At the r2SCAN+rVV10 level, Mg2ZnS3 in Cmc21 shows an average volume per atom of 21.4 Å3/atom.

At the DFT-r2SCAN level, tetragonal ordered Ba0.2Sr0.8O in I4/m shows an average volume per atom of 18.0 Å3/atom.